Calculated properties

Ru₄CoIr₇ (#5) | DFT-HSE06 (remark: doubtful: it includes the strain energy of another functional's geometry) | formation energy referenced to the Immm phases of RuCo₂ and RuIr₂ -1.204 meV atom⁻¹